Simulation summary

Calculations on the etch step (*O)3SiF + HF(g) → (*O)2SiF2 + *OH (HF breaking the Si-O back bond) on α-quartz SiO2(10-10) with 7.6 × 10¹⁴ vicinal silanols cm⁻² (in-plane cell area of 1.31 nm²) with r2SCAN+rVV10 yield a calculated gap of the thin slab with its surface states (before the step) of 6.30 eV, a calculated gap of the thin slab with its surface states (at the transition state) of 6.13 eV and a calculated gap of the thin slab with its surface states (with the products adsorbed) of 6.11 eV.